DFT results

We ran PW91 on Pd₆Si₂Ge (P6̄2m) and found that its density of states within about 0.4 eV of the Fermi level is 0.203 states/eV per atom.
We ran DFT (PBE) on BiSnInAg₉ (P3m1) (+2% (0001) biaxial strain, out-of-plane dimension fixed) and found that its density of states within about 0.4 eV of the Fermi level is 0.341 states/eV per atom, its energy relative to the unstrained cell is 7.233 meV/atom and its mean in-plane stress, positive in tension is 2.813 GPa.